With DFT (PBEsol), we obtain for a neutral Al-on-Ti antisite in TiTaAl6 (Cmmm) (32-atom cell) a D(E) averaged from about 0.4 eV below to about 0.4 eV above EF of 0.324 states/eV per atom.

With DFT (PBE), we obtain for a substitutional antimony impurity at the germanium site (site 1 of 3) in trigonal SnGe (P3m1, trigonal) (1 in 12) a D(E) averaged from about 0.4 eV below to about 0.4 eV above EF of 0.185 states/eV per atom.

Calculations on A15 Ta3Sb with DFT (PBE) yield a D(E) averaged from about 0.4 eV below to about 0.4 eV above EF of 0.474 states/eV per atom.

With DFT (PBEsol), we obtain for a neutral In vacancy in Hf3InN4 (Pm-3m) (32-atom cell) a D(E) averaged from about 0.4 eV below to about 0.4 eV above EF of 0.195 states/eV per atom.